The 24 Zn atoms in amorphous Ga-Zn mixed oxide with a molar Ga-to-Zn ratio of 2:1 (defect-free, quenched sample 5) was studied in r²SCAN (remark: not checked against measurements; a learned potential made the glass), where its width (standard deviation) of the distribution of initial-state 1s shifts over zinc atoms equals 0.26 eV, its minimum initial-state ΔBE(Zn 1s) referenced to the average BE equals -0.41 eV and its maximum initial-state Zn 1s binding-energy shift relative to the mean over these atoms equals 0.56 eV.